DFT results

According to r2SCAN meta-GGA, an O atom (bonded to 1 In, 2 Ga and 1 Zn; 3.35 Å from the defect) at interstitial H (charge +1; as a hydroxyl; nearest metals Ga at 2.3 Å, In at 2.5 Å, In at 2.8 Å, In at 3.1 Å and Zn at 3.2 Å) in a-InGaZnO4 cooled at a rate of 3 × 10¹² K/s (remark: such values missed their lab check; a learned potential made the glass; the sign means little, as η is near 1) has a ¹⁷O quadrupolar coupling constant C_Q of 1.91 MHz and an asymmetry parameter of the nuclear quadrupole interaction of 0.92.

At the r²SCAN on HSE06 geometries level, S on O's site in α-quartz SiO2 (P3221) (charge +1, spin 1/2, about C1 symmetry) shows an integrated spin density summed over all O sites of 0.22 electrons, an integrated spin density summed over all S sites of 0.79 electrons and an integrated spin density summed over all Si sites of -0.01 electrons.

According to rev-vdW-DF2, the oxygen atom adsorbed on the (10-10) surface of ruthenium (1.4 O atoms/nm², most stable site) has a height of O relative to the top atomic plane of the clean surface of 1.08 Å, a shortest O–Ru distance of 2.02 Å and a Bader effective charge of O of -0.83 e.